Simulation summary

At the r²SCAN+rVV10 level, Sr2CuO2Br2 (I4/mmm) shows an energy above hull of 0.0 meV/atom, a cohesive energy of 4.62 eV/atom and a density of 5.26 g/cm³. According to DFT (r2SCAN), 2H delafossite YCuO2 has an electron Frohlich coupling of 1.73, an electron polaron binding of 98 meV, an electron polaron mass of 1.1 m_e and a mean longitudinal polar phonon of 55 meV. At the DFT (r2SCAN) level, Mg3HgO4 (Pmn21) shows a largest Pockels coefficient of 4.93 pm/V, a largest n3r of 38.7 pm/V and a largest n3r over the permittivity along the field of 4.03 pm/V. At the r²SCAN+U level, orthorhombic Li2NiO2 shows a highest phonon frequency of 741 cm-1, a highest longitudinal phonon frequency at gamma of 741 cm-1, a mean phonon frequency of 418 cm-1, a Debye temperature of the mean phonon frequency of 801 K, a widest phonon gap of 0 cm-1 and a zero point energy of 77.7 meV/atom.